Calculated properties

According to ωB97M-V//ωB97X-D3(BJ), HfI2⁻ formation by gas-phase elimination of atomic I from HfI3⁻ (remark: not checked against measurements; includes a large, rough spin-orbit shift; a ground state's spin is unsure; spin-contaminated) has a dissociation energy (T = 0 K) of 3.51 eV.

According to ωB97M-V//ωB97X-D3(BJ), the gas-phase dissociation Ge(OEt)⁻ → Ge + OEt⁻ (remark: not checked against measurements; an atom's spin-orbit lowering may be too small) has a dissociation energy (T = 0 K) of 2.67 eV.